First-principles data

| compound | space group | system | functional | result |
|---|---|---|---|---|
| Hf-Fe-Au compound Hf5Fe2Au | I4/mcm | neutral Fe_Au defect, 32-atom cell | HSE06 | average DOS within approximately ±0.4 eV of the Fermi level 0.664 states/eV per atom |
| lanthanum gallium silicide (LaGa2Si2) | P-3m1 | - | r2SCAN+SOC | atomic volume 21.8 Å3/atom |